DFT results

Crystal & Symmetry & Functional & Direction-averaged plasma frequency [eV] \\
\hline
C4Nb3Sc & Cmmm & r²SCAN, from the Fermi surface & 5.13 \\
N6Sc8Zr & R-3 & r²SCAN, from the Fermi surface & 3.15 \\